Within HSE06-D3(BJ)//r2SCAN+rVV10 with a ωB97M-V cluster correction, the etch step (*O)3SiCl + HF(g) + HF(g) → (*O)2SiClF + *OH + HF(g) (HF breaking the Si-O back bond, with a second HF as the proton's relay) on chlorine-covered α-cristobalite SiO₂(101) at 4.9 Cl atoms/nm² (1.63 nm² cell) (remark: r2SCAN+rVV10 missed its lab check on barriers) is found to have an activation barrier (from the adsorbed state) of 1.05 eV, a transition-state energy (relative to the separated reactants) of 0.52 eV and a reverse barrier (from an intermediate) of 0.19 eV.